formula & system & method & remark & CBM depth below vacuum [eV] \\
\hline
CdTeMoO6 & two-dimensional (2D) nanosheet & LDA & - & 5.10 \\
cobaltous chloride & two-dimensional (2D) nanosheet, in-plane uniaxial ε = +2%, ⊥ shortest lattice translation & PBE & - & 5.90 \\
SnTiS4 & two-dimensional (2D) nanosheet & HSE06 & - & 6.12 \\
indium(II) selenide & two-dimensional (2D) nanosheet & PBEsol & - & 4.37 \\
ordered In0.75Ga0.25Se0.75S0.25 & two-dimensional (2D) nanosheet & r2SCAN & doubtful & 4.28 \\
GeBi2STe3 & two-dimensional (2D) nanosheet, uniaxially strained in-plane by +4.5%, normal to a shortest lattice vector, remaining dimensions unchanged & LDA & doubtful & 5.53 \\
HfSnS2Se2 & sheet, +1% uniaxial strain along a shortest lattice vector & HSEsol & doubtful & 6.16 \\
Ge2PBr & two-dimensional (2D) nanosheet, uniaxial strain of -2.4% parallel to the shortest primitive vector & SCAN & - & 4.43 \\
Cd2AsI & sheet & PBE & doubtful & 4.14 \\
TiCrCl6 & sheet & PBEsol & - & 5.06 \\
InBi2SbS6 & two-dimensional (2D) nanosheet & HSE06@PBE & doubtful & 4.62 \\
Sn2SbPCl2 & two-dimensional (2D) nanosheet & HSE06@PBE & doubtful & 4.02 \\